{"formula": "NiCuAuZn", "sg": "Pmmm", "xc": "DFT-r2SCAN", "average Bader volume of Ni [Å^3]": 11.8, "average Bader volume of Cu [Å^3]": 11.3, "average Bader volume of Au [Å^3]": 18.2, "average Bader volume of Zn [Å^3]": 11.1}
{"formula": "TiWB", "sg": "Fmmm", "xc": "DFT-r2SCAN", "average Bader volume of Ti [Å^3]": 9.4, "average Bader volume of W [Å^3]": 16.5, "average Bader volume of B [Å^3]": 10.7}